| compound | symmetry | method | result |
|---|---|---|---|
| ScMnPt2 | #139 | GGA-PBEsol | elastic stiffness constant C12 119.6 GPa; elastic stiffness constant C13 146.3 GPa; elastic stiffness constant C33 266.5 GPa; elastic stiffness constant C44 92.15 GPa; max. atomic spin moment ms 3.817 μB; Poisson's ratio from the Hill-averaged bulk and shear moduli 0.309 |
| FeCoPd2 | #139 | GGA-PBEsol | elastic stiffness constant C12 182.2 GPa; elastic stiffness constant C13 155.0 GPa; elastic stiffness constant C33 300.5 GPa; elastic stiffness constant C44 123.0 GPa; max. atomic spin moment ms 3.032 μB; Poisson's ratio from the Hill-averaged bulk and shear moduli 0.295 |
| FePt2Au | #123 | GGA-PBEsol | elastic stiffness constant C12 142.3 GPa; elastic stiffness constant C13 189.3 GPa; elastic stiffness constant C33 279.7 GPa; elastic stiffness constant C44 72.48 GPa; max. atomic spin moment ms 2.931 μB; Poisson's ratio from the Hill-averaged bulk and shear moduli 0.367 |
| Pt2NiZn | #139 | GGA-PBEsol | elastic stiffness constant C12 190.7 GPa; elastic stiffness constant C13 191.8 GPa; elastic stiffness constant C33 266.7 GPa; elastic stiffness constant C44 106.7 GPa; max. atomic spin moment ms 0.682 μB; Poisson's ratio from the Hill-averaged bulk and shear moduli 0.341 |
| Np2NSb | R-3m | GGA-PBEsol | elastic stiffness constant C12 71.01 GPa; elastic stiffness constant C13 93.90 GPa; elastic stiffness constant C33 178.7 GPa; elastic stiffness constant C44 44.60 GPa; max. atomic spin moment ms 2.882 μB; Poisson's ratio from the Hill-averaged bulk and shear moduli 0.406 |
| Nb2MoCo | Fm-3m | GGA-PBEsol | elastic stiffness constant C12 159.3 GPa; elastic stiffness constant C44 80.92 GPa; max. atomic spin moment ms 0.995 μB; Poisson's ratio from the Hill-averaged bulk and shear moduli 0.330; longitudinal wave velocity of the polycrystalline aggregate 5.940 km/s; polycrystalline transverse sound velocity 2.992 km/s |
| MnCoPtAl | F-43m | GGA-PBEsol | elastic stiffness constant C12 172.8 GPa; elastic stiffness constant C44 126.3 GPa; max. atomic spin moment ms 3.360 μB; Poisson's ratio from the Hill-averaged bulk and shear moduli 0.318; longitudinal wave velocity of the polycrystalline aggregate 5.404 km/s; polycrystalline transverse sound velocity 2.791 km/s |